Simulation summary

La8AgAuAl2 (No. 139), strained +3% in shear between [100] and [001] | r2SCAN | mean distance to the nearest neighbour: 3.218 Å | shortest distance from Ag to its first shell of neighbours: 3.231 Å | longest distance from Ag to its first shell of neighbours: 3.309 Å
Si7C (No. 115), -0.8% equibiaxial strain in (110) | GFN1-xTB (tight binding) | volume: 18.7 Å³/atom
Mg2Zn3STe4 (No. 160) | PET-OMat-S (machine-learned potential) | formation energy: -0.63 eV/atom
CoPtNiSi3 (No. 160) | r2SCAN+rVV10 | formation energy: -0.33 eV/atom
Cd2Hg4SeS5 (No. 8) | PBEsol | bulk modulus: 58 GPa
Sc2HfCu (No. 123), uniaxial [001] strain of +1% | r2SCAN | calculated band gap: 0.00 eV
NbTaB2 (Pmc21) | HISS | density of states within about 0.2 eV of the Fermi level: 0.155 states/eV per atom
NaLiAl2Se4 (No. 82) | r2SCAN | formation energy: -1.23 eV/atom
PoTeCl2 (C2/m) | LDA (remark: doubtful: the gap is so narrow that the bands may be inverted) | hole mass (harmonic mean over directions): 0.837 m_e
BaZrAs2O8 (No. 147) | PBEsol | shear modulus (Hill average): 25.48 GPa | Young's modulus (Hill average): 58.92 GPa | elastic constant C11: 54.11 GPa | elastic constant C12: -3.46 GPa | elastic constant C13: 28.57 GPa
V4Mo (No. 166), at 4 GPa | PBEsol | density of states within about 0.2 eV of the Fermi level: 1.329 states/eV per atom
FeCo2Ga4 (No. 139) | HSE06 | spin polarisation near the Fermi level: 14.83 % | largest spin moment on one atom: 2.594 μB
Pb2Sn2SeTe3 (No. 160), +0.5% equibiaxial strain in (0001) | rev-vdW-DF2 | energy relative to the unstrained cell: 0.290 meV/atom | mean in-plane stress, positive in tension: 0.308 GPa
Si2CGe (No. 42), uniaxial [001] strain of -2.4% | MACE-MPA-0 (machine-learned potential) | lowest optical phonon at the zone centre (negative if imaginary): 140.3 cm⁻¹
Ba2LuAuO6 (Fm-3m) | PBEsol | shear modulus (Hill average): 85.12 GPa | Young's modulus (Hill average): 214.2 GPa | elastic constant C11: 304.8 GPa | elastic constant C12: 69.35 GPa | elastic constant C44: 68.35 GPa
LiInSSe (No. 24) | HISS | calculated band gap: 3.33 eV
HfTaB4 (No. 47) | r2SCAN | density: 11.78 g/cm³ | mean distance to the nearest neighbour: 2.013 Å | lattice constant a: 3.108 Å | lattice constant b: 3.388 Å | lattice constant c: 5.391 Å | mean distance from the Ta site to its 12 nearest neighbours: 2.463 Å
YNbSi (No. 129) | OFR2 (remark: doubtful: it includes the strain energy of another functional's geometry) | formation energy: -0.66 eV/atom
In2Ga3BSb6 (No. 25) | PBEsol (remark: metallic, and in good metals electrons carry most of the heat; the lattice part leaves out scattering by electrons, so may be too high) | lowest optical phonon at the zone centre (negative if imaginary): 29.11 cm⁻¹ | mean lattice thermal conductivity at 300 K: 6.203 W/(m K) | mean lattice thermal conductivity at 300 K with a single isotope of each element: 6.279 W/(m K)
Zn8SeTe7 (P3m1), -2% biaxial strain in the (10-10) plane | PBEsol | energy relative to the unstrained cell: 6.680 meV/atom | mean in-plane stress, positive in tension: -1.995 GPa
Mg2PH (No. 166) | PBEsol | mean electron effective mass: 0.42 m_e
LaTlS2 (No. 160) | PBEsol | elastic Debye temperature: 186.6 K
BiSbS2Te (No. 10) | vdW-DF2 | mean electron effective mass: 0.18 m_e
Ca6ZrSe8 (No. 225), -0.75% equibiaxial strain in (001) | PBEsol | lowest optical phonon at the zone centre (negative if imaginary): 72.13 cm⁻¹